DFT results

1. Ag2 Au1 Sr1 [R3m]: DFT-HSE06 (remark: doubtful: it includes the strain energy of another functional's geometry) formation energy -0.3 eV per atom
2. Mg3 S1 Si1 [Imma]: DFT-r2SCAN formation energy -0.5 eV per atom
3. benitoite-type BaSi$_{4}$O$_{9}$: LAK (remark: doubtful: it includes the strain energy of another functional's geometry) formation energy -3.1 eV per atom
4. Bi2 In2 S1 Te5 [P2/m]: mBEEF (remark: doubtful: it includes the strain energy of another functional's geometry) formation energy -0.2 eV per atom
5. O2 Zr3 [R$\bar{3}$c]: DFT-HSE06 (remark: doubtful: it includes the strain energy of another functional's geometry) formation energy -2.2 eV per atom
6. Ga1 La2 Pd1 [P4/mmm]: r2SCAN+SOC formation energy -0.7 eV per atom
7. C4 Hf6 N1 Zr2 [C2/m]: DFT-HSE06 formation energy -1.0 eV per atom
8. Ca1 Mg8 Pt4 Sr2 Y1 [Cm]: DFT-r2SCAN formation energy -0.7 eV per atom
9. La3FeC3 [Cmcm]: DFT-r2SCAN (remark: doubtful) formation energy -0.2 eV per atom
10. Al1 Ga1 Mg1 S3 Te1 [P1]: PBEsol+D3(BJ) formation energy -1.0 eV per atom
11. Ge2 Pt5 [C2/c]: PET-MAD-S 1.6 (machine-learned potential) (remark: doubtful) formation energy -0.4 eV per atom
12. S1 V1 [Pnma]: DFT (LDA) (remark: doubtful: it includes the strain energy of another functional's geometry) formation energy -1.2 eV per atom; vs expt.: S1 V1 (B8, P63/mmc): formation enthalpy = -188 kJ/mol (298 K)
13. Fe6Cr2MoMn3 [Immm]: AM05 (remark: doubtful: it includes the strain energy of another functional's geometry) formation energy 0.1 eV per atom
14. Ga2 Ir1 La5 [Pbam]: SevenNet-0 (machine-learned potential) formation energy -0.6 eV per atom
15. Ga3Al2P5 [C2]: DFT-r2SCAN formation energy -0.6 eV per atom
16. Bi1 Br1 Cd1 Cl5 Rb1 [P1]: DFT-HSE06 formation energy -1.3 eV per atom
17. ZrPdAg [P63/mmc]: DFT-r2SCAN formation energy -0.4 eV per atom
18. Pd4 Pt4 Si1 [Cm]: DFT-PBEsol formation energy -0.2 eV per atom
19. Cd1 In1 P1 Se1 [R3m]: DFT-HSE06 formation energy -0.5 eV per atom
20. Mn5 P8 Sc4 Ti6 Zr1 [Cmm2]: DFT-PBEsol formation energy -1.1 eV per atom
21. CuBSTe [I212121]: DFT-PBEsol formation energy -0.1 eV per atom
22. TiPdSi [Pnma]: DFT-PBEsol formation energy -0.9 eV per atom
23. I1 O6 Pb1 Sc1 [P312]: DFT (LDA) (remark: doubtful: it includes the strain energy of another functional's geometry) formation energy -1.6 eV per atom
24. Co7 Cu3 [P$\bar{6}$m2]: DFT-PBEsol formation energy 0.1 eV per atom
25. Sc6Te3S2 [C2]: r2SCAN+SOC formation energy -1.4 eV per atom
26. ordered AlAs$_{0.25}$Sb$_{0.75}$ [I$\bar{4}$2m]: DFT (LDA) (remark: doubtful: it includes the strain energy of another functional's geometry) formation energy -0.2 eV per atom
27. Co9 Ir1 [P$\bar{6}$m2]: SevenNet-0 (machine-learned potential) formation energy 0.0 eV per atom
28. Cd1 Pb4 S5 [I4]: r2SCAN+rVV10+SOC (remark: doubtful: it includes the strain energy of another functional's geometry) formation energy -0.6 eV per atom
29. Ge2 Mg4 Pd1 Pt1 [P$\bar{6}$m2]: DFT-HSE06 (remark: doubtful: it includes the strain energy of another functional's geometry) formation energy -0.6 eV per atom
30. Cd1 Cu1 Mg1 O6 Zn3 [P3]: r2SCAN+D3(BJ) formation energy -1.5 eV per atom
31. Lu4 O9 Sr3 [R3]: DFT-r2SCAN formation energy -3.5 eV per atom
32. Hf1 S3 Se3 Sn2 [R3]: r2SCAN+D3(BJ) formation energy -0.9 eV per atom